Calculated properties

BEEF-vdW gives a neutral O vacancy (next to 1 Mn and 1 W) in trigonal Ba₃Mn₂WO₉ (P3̄m1) (30-site supercell, all Δμ = 0 relative to the elemental phases) (remark: doubtful: it includes the strain energy of another functional's geometry) a defect formation enthalpy ΔH_f of 4.8 eV. r2SCAN+D3(BJ)-ATM gives a neutral P vacancy (site 5 of 7) in monoclinic Ga₇AlP₇As (Cm) (32-atom simulation cell) (remark: doubtful) a M_tot per cell of 0.111 μ_B and a largest local spin magnetic moment μ_spin of 0.024 μ_B. r2SCAN gives neutral antisite Nb on the Ag sublattice in rhombohedral Nb₃Mo₃AgAl (R3) (32-site supercell, all Δμ = 0 relative to the elemental phases) a defect formation enthalpy ΔH_f of -1.3 eV. HSE06 predicts that the (112̄0) facet of rhombohedral Ru₆Pt (R3̄m) (4.0 Å slab) (remark: doubtful) has a DOS within ~0.2 eV of E_F of 0.734 states/eV per atom. PBEsol predicts that a Ge-on-Al substitution (11-fold site) in monoclinic CrPt₂Al₄ (C2/m) (on 1 of 24 sublattice sites) has a cell parameter a of 7.347 angstrom, a lattice parameter b of 4.242 angstrom, a unit-cell edge length c of 7.224 angstrom, an average distance from the dopant site to its 11 nearest neighbors of 2.789 angstrom and a ΔV/V (per-atom volumes) of 0.068 %. PBEsol gives PdAuCuSn2 (P3m1) a cell volume per atom of 19 Å³ per atom. r2SCAN predicts that the (010) facet of orthorhombic BaSnS₃ (Pnma) (7.9 Å slab) has an electron affinity of 3.9 eV. HSE06 gives triclinic SrMg₅SeS₅ (P1) a formation energy from the elements of -1.6 eV/atom. PBEsol gives orthorhombic CoAg₂Al₂ (Fmmm) a total magnetic moment per atom of 0.3 Bohr magnetons per atom. r2SCAN gives monoclinic Cd₄HgS₃Te₂ (Cm) a cell parameter a of 7.536 angstrom, a lattice parameter b of 4.349 angstrom and a unit-cell edge length c of 18.00 angstrom. LDA (VWN) gives a sheet of CaGe2As2 (R-3m) (2 layers) (remark: doubtful: the gap is so narrow that the bands may be crossed or inverted) a calculated band gap E_g of 0.1 eV. MS-PBEl gives the (101̄0) facet of hexagonal Mg₃Y₃CuGe₂ (P6̄2m) (18.6 Å slab) an E_vac − E_F of 2.9 eV. PBEsol predicts that neutral antisite Ir on the Co sublattice (site 4 of 5) in monoclinic IrCo₅ (Cm) (36-site supercell, μ_Co at the Co-rich limit) has a defect formation enthalpy ΔH_f of 0.0 eV. HSE06 predicts that monoclinic Hf₁₅Te₁₀Br₂ (Cm) (two dopants in close proximity) (remark: doubtful: it includes the strain energy of another functional's geometry) has an E_int of the pair (< 0 for attraction) of 0.067 eV. HSE06 gives tetragonal TiCrN (P4/nmm) a calculated band gap E_g of 0.0 eV. PBEsol gives the (112̄0) facet of trigonal HgSnSe (P3m1) (10.3 Å slab) a calculated band gap E_g of 0.4 eV.